Calculated properties

Within MACE-MPA-0 (machine-learned potential), Cd4SSe2Te (R3m) (+1% (10-10) biaxial strain) is found to have a lowest optical-branch frequency at the BZ center (negative for an imaginary mode) of 26.32 cm⁻¹.